Calculated properties

1. Tl₂MoO₆ (P321): HSE06 hybrid DFT calculated least direct gap 2.55 eV
2. BaO₃ (P4̄2₁m), (201) surface: r2SCAN+rVV10 surface energy 0.99 J/m²
3. Pb8Mo7O28(AsO4) (P-4): r2SCAN meta-GGA calculated band gap 0.00 eV
4. Sr₂RuTaO₆ (P2₁/c), (110) surface: r2SCAN meta-GGA surface energy 1.41 J/m²